Crystal; Symmetry; Theory; Remark; Energy relative to the Cmmm phase [meV atom⁻¹]
Mo2Co3Al; P4/mmm; vdW-DF3-opt2; doubtful: it includes the strain energy of another functional's geometry; -81.90